ordered AlTa₀.₇₅Nb₀.₂₅O₄ (Immm) | GGA-PBE | direction-averaged hole mass mh (harmonic mean): 1.647 m_0
ordered CdTe₀.₂₅Se₀.₅S₀.₂₅ (P4̄2m) | GGA-PBE | direction-averaged hole mass mh (harmonic mean): 0.151 m_0 | GH: 14.80 GPa | modulus of elasticity (Hill average): 39.82 GPa | maximum zone-centre phonon frequency ω_max of the modelled cell: 230.6 cm^-1 | alloy formation enthalpy from the P4̄3m parent compounds Cd₄Se₃S and Cd₄Te₃S: 8.232 meV per atom | ν_VRH: 0.346
Ti₄CoIr₃Sb₄ (P4̄3m) | GGA-PBEsol | direction-averaged hole mass mh (harmonic mean): 0.620 m_0 | alloy formation enthalpy from the F4̄3m parent compounds TiCoSb and TiIrSb: 12.29 meV per atom
ScAlO₃ (R3c) | revPBE | direction-averaged hole mass mh (harmonic mean): 1.101 m_0
Mg3I5Cl (P31m) | rev-vdW-DF2 (remark: doubtful) | direction-averaged hole mass mh (harmonic mean): 0.671 m_0
SnGe2Si3C6 (P-62m) | rVV10 | direction-averaged hole mass mh (harmonic mean): 0.547 m_0 | maximum zone-centre phonon frequency ω_max of the modelled cell: 1004 cm^-1
SnGeTi2O8 (Pmmm) | AM05 | direction-averaged hole mass mh (harmonic mean): 1.669 m_0
Hf2PS2Cl (Pm) | r2SCAN meta-GGA (remark: doubtful) | direction-averaged hole mass mh (harmonic mean): 0.506 m_0
Y₃NbO₇ (Cmcm) | GGA-PBE | direction-averaged hole mass mh (harmonic mean): 1.768 m_0
3R-WS₂, nanosheet, 3-layer stack | LDA (VWN) | direction-averaged hole mass mh (harmonic mean): 0.693 m_0
ordered In₀.₅Al₀.₂₅Ga₁.₂₅O₃ (P1) | GGA-PBEsol (remark: doubtful) | direction-averaged hole mass mh (harmonic mean): 3.463 m_0
GeO (P4/nmm) | r²SCAN+rVV10 | direction-averaged hole mass mh (harmonic mean): 1.344 m_0